transition-state theory on r2SCAN+rVV10 gives the reaction Ru(tmm)(CO)3 → Ru(tmm)(CO)2* + CO (Ru(tmm)(CO)3 = tricarbonyl(trimethylenemethane)ruthenium) at a full inhibitor layer of bis(dimethylamino)dimethylsilane (bound by SiMe2(NMe2)2 + H* → SiC4H12N* + C2H7N; 1.7 per nm²) on amorphous HfO$_{2}$ surface with an OH density of 6.7 nm⁻² (1.19 nm² cell, gas at 10 Pa) (remark: not checked against measurements; one patch of a glass that a learned potential made; with estimated vibrations) a log10(r$_{net}$ / s⁻¹) per site at 150 °C, competing reactions neglected of -18.9, a log10(r$_{net}$ / s⁻¹) per site at 250 °C, competing reactions neglected of -15.4 and a log10(r$_{net}$ / s⁻¹) per site at 350 °C, competing reactions neglected of -13.0.
transition-state theory on ωB97M-V//r2SCAN+rVV10 gives the reaction O-H* + MoO2Cl2 → O-MoO2Cl* + HCl at a full inhibitor layer of pivalic acid (bound by tBuCOOH + OH* → C5H9O2* + H2O; 2.8 per nm²) on amorphous SiO2 with 4.1 OH per nm² (1.45 nm² cell, gas at 10 Pa) (remark: not checked against measurements; one patch of a glass that a learned potential made; the slab has a lower form; with estimated vibrations) a log10(r$_{net}$ / s⁻¹) per site at 250 °C, competing reactions neglected of -0.5, a log10(r$_{net}$ / s⁻¹) per site at 400 °C, competing reactions neglected of -0.6 and a log10(r$_{net}$ / s⁻¹) per site at 550 °C, competing reactions neglected of -0.6.
transition-state theory on rev-vdW-DF2//r2SCAN+rVV10 gives the reaction [C2H3O2]* + MoCl5 → Cl* + [C2H3O2]MoCl4* at a full inhibitor layer of acetic acid (bound by AcOH + OH* → C2H3O2* + H2O; 5.7 per nm²) on native cobalt oxide, modelled as wurtzite CoO(0001) with 5.7 bridging OH/nm² (1.40 nm² cell, gas at 10 Pa) (remark: not checked against measurements; from a constrained structure, not a true saddle; its electronic state is in doubt; other bonds change too; the adsorbed precursor is ionized, so this holds only at about one per cell; the product can fall back, so it assumes a further step that takes 1 s; this method nearly closes the oxide's gap; with estimated vibrations) a log10(r$_{net}$ / s⁻¹) per site at 250 °C, competing reactions neglected of -10.2, a log10(r$_{net}$ / s⁻¹) per site at 400 °C, competing reactions neglected of -10.9 and a log10(r$_{net}$ / s⁻¹) per site at 550 °C, competing reactions neglected of -11.3.
transition-state theory on optB88-vdW//r2SCAN+rVV10 gives the reaction O-[C5H13O2Si]* + MoO2Cl2 → O-MoOCl2(O[C5H13O2Si])* at a full inhibitor layer of trimethoxy(propyl)silane (bound by Si(nPr)(OMe)3 + H* → SiC5H13O2* + CH4O; 2.0 per nm²), less one molecule per cell, on amorphous TiO$_{2}$ surface with an OH density of 4.1 nm⁻² (1.46 nm² cell, gas at 10 Pa) (remark: not checked against measurements; from a constrained structure, not a true saddle; one patch of a glass that a learned potential made; other bonds change too; the product can fall back, so it assumes a further step that takes 1 s; with estimated vibrations) a log10(r$_{net}$ / s⁻¹) per site at 250 °C, competing reactions neglected of -6.2, a log10(r$_{net}$ / s⁻¹) per site at 400 °C, competing reactions neglected of -7.9 and a log10(r$_{net}$ / s⁻¹) per site at 550 °C, competing reactions neglected of -8.9.
transition-state theory on r2SCAN+rVV10 gives the reaction EtSH → SEt* + H* (by S-H scission; EtSH = ethanethiol) on amorphous Al2O3 with 7.2 OH per nm² (1.11 nm² cell, gas at 10 Pa) (remark: this method missed its lab check on sticking probabilities; one patch of a glass that a learned potential made; the product can fall back, so it assumes a further step that takes 1 s; the slab has a lower form; with estimated vibrations) a log10(r$_{net}$ / s⁻¹) per site at 150 °C, competing reactions neglected of -11.2, a log10(r$_{net}$ / s⁻¹) per site at 250 °C, competing reactions neglected of -11.7, a log10(r$_{net}$ / s⁻¹) per site at 350 °C, competing reactions neglected of -12.1 and a log10(r$_{net}$ / s⁻¹) per site at 450 °C, competing reactions neglected of -12.3.
transition-state theory on optB88-vdW//r2SCAN+rVV10 predicts that the reaction phenol → OPh* + H* (by O-H scission, opening one of the surface's Si-N bonds) on a-Si$_{3}$N$_{4}$ surface bearing 4.3 NH$_{2}$ groups and 4.3 NH groups per nm² (1.16 nm² cell, gas at 10 Pa) (remark: r2SCAN+rVV10 missed its lab check on sticking probabilities; its edge-sharing tetrahedra may be unusually reactive; one patch of a glass that a learned potential made; the product can fall back, so it assumes a further step that takes 1 s; the slab has a lower form) has a log10(r$_{net}$ / s⁻¹) per site at 150 °C, competing reactions neglected of -2.1, a log10(r$_{net}$ / s⁻¹) per site at 250 °C, competing reactions neglected of -1.8, a log10(r$_{net}$ / s⁻¹) per site at 350 °C, competing reactions neglected of -2.1 and a log10(r$_{net}$ / s⁻¹) per site at 450 °C, competing reactions neglected of -3.5.
transition-state theory on optB88-vdW//r2SCAN+rVV10 predicts that the reaction O-H* + Ru(EtCp)2 → O-Ru(EtCp)* + EtCpH (Ru(EtCp)2 = bis(ethylcyclopentadienyl)ruthenium) at a full inhibitor layer of butanethiol (bound by BuSH + OH* → C4H9S* + H2O; 3.1 per nm²) on amorphous Ta2O5 with 4.7 OH per nm² (1.27 nm² cell, gas at 10 Pa) (remark: not checked against measurements; from a constrained structure, not a true saddle; one patch of a glass that a learned potential made; the separated products may be too high; the slab has a lower form; with estimated vibrations) has a log10(r$_{net}$ / s⁻¹) per site at 150 °C, competing reactions neglected of -7.4, a log10(r$_{net}$ / s⁻¹) per site at 250 °C, competing reactions neglected of -6.4 and a log10(r$_{net}$ / s⁻¹) per site at 350 °C, competing reactions neglected of -5.8.
transition-state theory on optB88-vdW//r2SCAN+rVV10 gives the reaction AlMe2(OiPr) → AlMe(OiPr)* + Me* (AlMe2(OiPr) = isopropoxodimethylaluminium) at a full inhibitor layer of (dimethylamino)trimethylsilane (bound by SiMe3(NMe2) → SiC5H14N* + ½ H2; 1.9 per nm²) on clean (0001) facet of Ru (1.57 nm² cell, gas at 10 Pa) (remark: not checked against measurements; from a constrained structure, not a true saddle; the inhibitors move aside, over an unknown barrier; the product can fall back, so it assumes a further step that takes 1 s; the top may be a constrained point on the way into the layer; with estimated vibrations) a log10(r$_{net}$ / s⁻¹) per site at 150 °C, competing reactions neglected of -1.9, a log10(r$_{net}$ / s⁻¹) per site at 250 °C, competing reactions neglected of -3.0 and a log10(r$_{net}$ / s⁻¹) per site at 350 °C, competing reactions neglected of -5.0.
transition-state theory on r2SCAN+rVV10 predicts that the reaction RuCpEt(CO)2 → Ru(C5H5)Et(CO)* + CO* (RuCpEt(CO)2 = dicarbonyl(cyclopentadienyl)(ethyl)ruthenium) on clean (110) facet of W (1.13 nm² cell, gas at 10 Pa) (remark: this method missed its lab check on sticking probabilities; a higher saddle may lie on the way; an unconfirmed saddle; with estimated vibrations) has a log10(r$_{net}$ / s⁻¹) per site at 150 °C, competing reactions neglected of 4.2, a log10(r$_{net}$ / s⁻¹) per site at 250 °C, competing reactions neglected of 4.2, a log10(r$_{net}$ / s⁻¹) per site at 350 °C, competing reactions neglected of 4.1 and a log10(r$_{net}$ / s⁻¹) per site at 450 °C, competing reactions neglected of 3.9.
transition-state theory on r2SCAN+rVV10 predicts that the reaction Hf(NMe2)4 → C8H23HfN4* + H* (by C-H scission; Hf(NMe2)4 = tetrakis(dimethylamido)hafnium) at a full inhibitor layer of ethanol (bound by EtOH → C2H5O* + ½ H2; 4.2 per nm²), less one molecule per cell, on clean (111) facet of Pt (1.67 nm² cell, gas at 10 Pa) (remark: not checked against measurements; assumes that the H is carried off; from a constrained structure, not a true saddle; with estimated vibrations) has a log10(r$_{net}$ / s⁻¹) per site at 150 °C, competing reactions neglected of 4.1, a log10(r$_{net}$ / s⁻¹) per site at 250 °C, competing reactions neglected of 4.1 and a log10(r$_{net}$ / s⁻¹) per site at 350 °C, competing reactions neglected of 4.0.
transition-state theory on optB88-vdW//r2SCAN+rVV10 gives the reaction [C5H7O2]* + Ru(dmbd)(CO)3 → [C5H7O2]Ru(dmbd)(CO)2* + CO (Ru(dmbd)(CO)3 = tricarbonyl(2,3-dimethylbutadiene)ruthenium) at a full inhibitor layer of acetylacetone (enol) (bound by Hacac → C5H7O2* + ½ H2; 3.4 per nm²) on clean TiN(100) (1.78 nm² cell, gas at 10 Pa) (remark: not checked against measurements; from a constrained structure, not a true saddle; its electronic state is in doubt; the final products' energy is unknown; with estimated vibrations) a log10(r$_{net}$ / s⁻¹) per site at 150 °C, competing reactions neglected of -61.1, a log10(r$_{net}$ / s⁻¹) per site at 250 °C, competing reactions neglected of -50.1 and a log10(r$_{net}$ / s⁻¹) per site at 350 °C, competing reactions neglected of -42.6.
transition-state theory on rev-vdW-DF2//r2SCAN+rVV10 gives the reaction HfCp2Cl2 → Hf(C5H5)Cl2* + C5H5* (with further changes of bonds; HfCp2Cl2 = dichlorobis(cyclopentadienyl)hafnium) on pristine C54-TiSi$_{2}$(001) (1.57 nm² cell, gas at 10 Pa) (remark: this method missed its lab check on sticking probabilities; a higher saddle may lie on the way; other bonds change too; the adsorbed molecule has a nearly broken bond; the saddle may be that of another motion; the slab has a lower form) a log10(r$_{net}$ / s⁻¹) per site at 150 °C, competing reactions neglected of 4.1, a log10(r$_{net}$ / s⁻¹) per site at 250 °C, competing reactions neglected of 4.1, a log10(r$_{net}$ / s⁻¹) per site at 350 °C, competing reactions neglected of 4.0 and a log10(r$_{net}$ / s⁻¹) per site at 450 °C, competing reactions neglected of 3.8.
transition-state theory on HSE06-D3(BJ)//r2SCAN+rVV10 predicts that the reaction O-H* + MoOCl4 → O-MoCl4(OH)* on 4H-SiC(0001) with each outermost Si atom capped by a single OH (0.98 nm² cell, gas at 10 Pa) (remark: r2SCAN+rVV10 missed its lab check on sticking probabilities; a lower path may exist; an electron probably moves on adsorption; its electronic state is in doubt; on the hexagonally stacked one of this polytype's two terraces; the product can fall back, so it assumes a further step that takes 1 s; with estimated vibrations) has a log10(r$_{net}$ / s⁻¹) per site at 150 °C, competing reactions neglected of -22.6, a log10(r$_{net}$ / s⁻¹) per site at 250 °C, competing reactions neglected of -21.1, a log10(r$_{net}$ / s⁻¹) per site at 350 °C, competing reactions neglected of -20.1 and a log10(r$_{net}$ / s⁻¹) per site at 450 °C, competing reactions neglected of -19.3.
transition-state theory on optB88-vdW//r2SCAN+rVV10 gives the reaction Mo(PhEt)2 → C16H19Mo* + H* (by C-H scission; Mo(PhEt)2 = bis(ethylbenzene)molybdenum) at a full inhibitor layer of acetylacetone (enol) (bound by Hacac → C5H7O2* + ½ H2; 3.3 per nm²), less one molecule per cell, on clean (110) facet of Mo (1.54 nm² cell, gas at 10 Pa) (remark: not checked against measurements; assumes that the H is carried off; with estimated vibrations) a log10(r$_{net}$ / s⁻¹) per site at 150 °C, competing reactions neglected of 1.5, a log10(r$_{net}$ / s⁻¹) per site at 250 °C, competing reactions neglected of 0.8 and a log10(r$_{net}$ / s⁻¹) per site at 350 °C, competing reactions neglected of 0.3.
transition-state theory on r2SCAN+rVV10 gives the reaction Si-H* + SiH2I2 → Si-I* + SiH3I on H-capped silicon (100)-(2×1) surface, one H on each atom of the dimers (1.18 nm² cell, gas at 10 Pa) (remark: this method missed its lab check on sticking probabilities) a log10(r$_{net}$ / s⁻¹) per site at 150 °C, competing reactions neglected of -13.2, a log10(r$_{net}$ / s⁻¹) per site at 250 °C, competing reactions neglected of -10.6, a log10(r$_{net}$ / s⁻¹) per site at 350 °C, competing reactions neglected of -8.9 and a log10(r$_{net}$ / s⁻¹) per site at 450 °C, competing reactions neglected of -7.6.